When the 99Ru Mössbauer spectrum of LaRuY [P-62m] is calculated with r²SCAN, the mean isomer shift against Ru metal is 0.17 mm/s. When the 99Ru Mössbauer spectrum of NbRu2Sb2Ta [Pm] is calculated with r²SCAN, the mean isomer shift against Ru metal is -0.19 mm/s. We ran r²SCAN on the 99Ru Mössbauer spectrum of Ta2Ru3Ga [P4/mmm] and found that its mean isomer shift against Ru metal is -0.22 mm/s. We ran r²SCAN on the 99Ru Mössbauer spectrum of PdRu3Y4 [P4/mmm] and found that its mean isomer shift against Ru metal is -0.17 mm/s.